First-principles data

Compound  Space group  Case  Theory  Remark  Result
monoclinic Mg$_2$Cd$_3$ZnO$_6$  C2  -  r2SCAN  -  m$_e$* 0.31 m0
rhombohedral In$_4$Ga$_3$P$_3$As$_4$  R3m  -  HSE06  -  E$_{form}$ -0.37 eV per atom
rhombohedral SrAg$_6$F$_8$  R-3  +3% uniaxial deformation along [1-100]  PBEsol  -  computed electronic band gap 0.64 eV
monoclinic Y$_2$TeSeF$_2$  C2/m  -  r2SCAN+D3(BJ)-ATM  -  average volume per atom 22.6 Å^3/atom
monoclinic Cu$_2$GaBTe$_2$Se$_2$  C2  -  SCAN  doubtful: it includes the strain energy of another functional's geometry  E$_{form}$ -0.18 eV per atom
orthorhombic Ag$_2$FeBr$_4$  Cmmm  -  PBEsol+DMFT  -  highest long-lived on-site d-electron moment in the paramagnetic (PM) phase 3.892 Bohr magnetons; largest equal-time local magnetic moment of any d shell 3.906 Bohr magnetons
Au3AgZn4  R-3m  at 20 GPa  r2SCAN  -  minimum optical phonon frequency ω$_{min}$ at the Γ point (imaginary modes negative) 63.10 1/cm
CoRu3Sn8  P422  -  PBEsol  -  average volume per atom 18.9 Å^3/atom
NbRuSi  P-6m2  -  SCAN  -  mean density of states in a window of roughly ±0.2 eV centred on E$_F$ 0.473 states/eV per atom; ⟨v$_F$⟩ 5.817 10⁵ m/s
monoclinic Mo$_4$Si$_3$Ge  C2/m  -  PBEsol+DMFT  -  highest long-lived on-site d-electron moment in the paramagnetic (PM) phase 0.146 Bohr magnetons; largest equal-time local magnetic moment of any d shell 1.750 Bohr magnetons; effective mass enhancement 1.136
orthorhombic Hg$_4$STe$_3$  Amm2  -  Stillinger-Weber (force field)  -  shear modulus (VRH average) 15.60 GPa; Hill-averaged Young's modulus 42.15 GPa; Poisson's ratio from the Hill-averaged bulk and shear moduli 0.351; longitudinal wave speed c$_L$ in a polycrystal 2.900 km/s; transverse elastic wave velocity in the polycrystal 1.391 km/s; θ$_D$ from elastic constants 147.7 K
ScGaIn2S6  Pm  -  LDA  -  hole conductivity effective mass (directional harmonic mean) 0.881 m0
monoclinic NaICl$_2$  C2/c  -  PBEsol  -  B$_0$ 13 GPa
rhombohedral SbAlO$_3$  R3m  -  r2SCAN+rVV10  -  average volume per atom 11.3 Å^3/atom
In2SnS5  P1  -  HSE06  -  mass density 3.438 g/cm³; average distance from each atom to its closest neighbor 2.393 Å; a 6.391 Å; unit-cell edge length b 6.542 Å; c lattice constant 6.862 Å; average S-site bond length (first coordination sphere) 2.467 Å
rhombohedral TiO$_3$  R-3m  -  HSE06  -  magnetic moment 0.50 μB per atom